formula & space group & case & functional & remark & result \\
\hline
NiAu2 & - & (001) film, about 13 Å thick, with Ag for the outermost Au & PBEsol+DMFT & - & max. long-lived d moment (PM state) 0.432 μ_B; max. instantaneous d moment 1.014 μ_B; QP mass enhancement 2.471 \\
tetragonal Hf$_{3}$Si$_{2}$ & P4/mbm & Nb-on-Hf substitution (Nb$_{Hf}$) (6-fold site), 8.33% Nb doping & r2SCAN & - & lattice constant a 6.986 Å; unit cell dimension c 3.630 Å; mean distance between the dopant and its 6 nearest neighbours 2.719 Å; ΔV$_{atom}$/V$_{atom}$ -1.222 % \\
(100)-oriented orthorhombic Zr$_{3}$CoGe$_{2}$ surface & Pnma & 10.6 Å thick film & r2SCAN & - & γ$_{surf}$ 1.74 J/m² \\
tetragonal Nb$_{6}$WRh & I4/mmm & - & HSE12s & - & near-Fermi-level density of states (DOS, window half-width ≈ 0.4 eV) 0.595 states/eV per atom \\
trigonal TaSn$_{3}$S$_{2}$Se$_{6}$ & P3m1 & neutral Se-on-Sn antisite defect (Se$_{Sn}$) (site 3 of 3), 48-atom simulation cell, with respect to the elemental phases & TM & doubtful: it includes the strain energy of another functional's geometry & ΔE$_{f}$ 2.16 eV \\
Mg$_{2}$Pd$_{4}$Sn$_{3}$ & - & slab cut parallel to the (001) plane, ~9 Å slab cut parallel to {0001} of the hexagonal parent structure, with Ga occupying the outermost Sn sites & PBEsol & - & average distance from each atom to its closest neighbor 2.614 Å; height difference Δz between the highest and lowest atoms 6.684 Å; distance from a substituent to the closest unsubstituted atom of the slab 2.547 Å \\
hexagonal HfPdSi & P-62m & - & PBEsol & - & C$_{33}$ 262.3 GPa; C$_{44}$ 115.2 GPa; Poisson's ratio (Voigt–Reuss–Hill average) 0.297; longitudinal acoustic velocity (polycrystalline average) 5.192 km s⁻¹; v$_{t}$ (polycrystal) 2.791 km s⁻¹; elastic Debye temperature θ$_{D}$ 369.6 K \\
monoclinic Na$_{3}$Mn$_{2}$SbO$_{6}$ & C2/m & Zn-on-Mn substitution (Zn$_{Mn}$), 1 in every 6 substituted & PBEsol & - & substitutional energy -0.32 eV \\
rhombohedral NaLi$_{4}$NBr$_{2}$ & R-3m & - & HSE06 & - & volume per atom 16.5 Å³ per atom \\
Pt$_{5}$Ni$_{4}$ & - & slab cut parallel to the (001) plane, slab thickness ca. 8 Å, Miller indices {210} in the underlying cubic lattice, Ir substitution at the outermost Ni positions & PBEsol+DMFT & - & max. long-lived d moment (PM state) 0.352 μ_B; max. instantaneous d moment 1.053 μ_B; QP mass enhancement 1.305 \\
(100)-oriented tetragonal SrCu$_{2}$Si$_{2}$ surface & I4/mmm & 6.2 Å thick film & PBEsol & - & calculated band gap 0.00 eV \\
6H-BaFeO$_{3}$ & P6$_{3}$/mmc & Ca-on-Ba substitution (Ca$_{Ba}$) (site 2 of 2), 1 in every 6 substituted & PBEsol & - & substitutional energy 0.50 eV \\